First-principles data

rigid-ion Morse (force field) predicts that BaCaCu4O4 (space group I-4m2) (remark: doubtful: it relaxed to a cell whose proportions differ from the given one's by over 8%) has a highest Γ-point phonon frequency of the simulation cell of 681.1 cm⁻¹.
r2SCAN predicts that ordered ZrSe<sub>1.5</sub>S<sub>0.5</sub> (space group P2<sub>1</sub>, #4) has a highest Γ-point phonon frequency of the simulation cell of 280.1 cm⁻¹ and a mixing energy relative to ZrS<sub>2</sub> and ZrSe<sub>2</sub> in the P21/c structure of 14.66 meV atom⁻¹.
r2SCAN predicts that ordered LuAl<sub>0.5</sub>Ga<sub>0.5</sub>B<sub>4</sub> (space group Amm2, #38) has a highest Γ-point phonon frequency of the simulation cell of 980.2 cm⁻¹ and a mixing energy relative to LuAlB<sub>4</sub> and LuGaB<sub>4</sub> in the Cmmm structure of 1.425 meV atom⁻¹.
MACE-MPA-0 (machine-learned potential) predicts that Cs<sub>3</sub>Sn<sub>2</sub>PbBr<sub>9</sub> (space group P-3m1, #164) has a highest Γ-point phonon frequency of the simulation cell of 175.6 cm⁻¹ and a mixing energy relative to CsPbBr<sub>3</sub> and CsSnBr<sub>3</sub> in the Pm-3m structure of 2.194 meV atom⁻¹.
MACE-MPA-0 (machine-learned potential) predicts that SrMgSnZrO6 (space group I-4) has a highest Γ-point phonon frequency of the simulation cell of 770.0 cm⁻¹.
PBEsol gives ordered Al<sub>0.25</sub>Ga<sub>0.75</sub>P (space group P-43m, #215) a highest Γ-point phonon frequency of the simulation cell of 430.1 cm⁻¹ and a mixing energy relative to AlP and GaP in the F-43m structure of 3.193 meV atom⁻¹.
PBE gives Yb<sub>4</sub>SO<sub>3</sub> (space group Pm-3m, #221) a highest Γ-point phonon frequency of the simulation cell of 380.4 cm⁻¹ and a hole eff. mass (directional harmonic avg.) of 0.522 m_0.
LDA gives SnPbPCl (space group P2/m, #10) a highest Γ-point phonon frequency of the simulation cell of 266.5 cm⁻¹.
PET-OMat-S (machine-learned potential) gives YSc<sub>3</sub>AlInN<sub>6</sub> (space group Pmm2, #25) a highest Γ-point phonon frequency of the simulation cell of 663.5 cm⁻¹.
SevenNet-0 (machine-learned potential) gives Hg4Se3S (space group P-43m) a highest Γ-point phonon frequency of the simulation cell of 216.3 cm⁻¹ and a mixing energy relative to HgS and HgSe in the F-43m structure of 2.649 meV atom⁻¹.
r2SCAN gives a sheet of MoSeTe a highest Γ-point phonon frequency of the simulation cell of 324.1 cm⁻¹.
PET-MAD-S 1.6 (machine-learned potential) gives Mg<sub>2</sub>CdPbF<sub>8</sub> (space group I4/mmm, #139) a highest Γ-point phonon frequency of the simulation cell of 430.4 cm⁻¹.